DFT results

## PdNiSi$_{4}$ (#166), neutral Ni-on-Si antisite defect (10-fold site), 24-atom cell, μ$_{i}$ = μ$_{i}$(pure element)
PET-OMat-S (machine-learned potential) results
remark: doubtful: it relaxed to a cell whose proportions differ from the given one's by over 8%
formation enthalpy: -0.65 eV

## TaMoSe3Te (P3m1), neutral Te-on-Se antisite (site 3 of 3), 24-atom cell, from the pure elements
rev-vdW-DF2 results
formation enthalpy: 0.51 eV

## Hf3Sn3N8 (R-3m), neutral N vacancy (next to 3 Hf and 1 Sn), 28-atom cell, from the pure elements
PBEsol results
formation enthalpy: 2.28 eV

## TiNb7N8 (Pmm2), neutral N vacancy (site 1 of 4), 32-atom cell, from the pure elements
r2SCAN results
formation enthalpy: 3.23 eV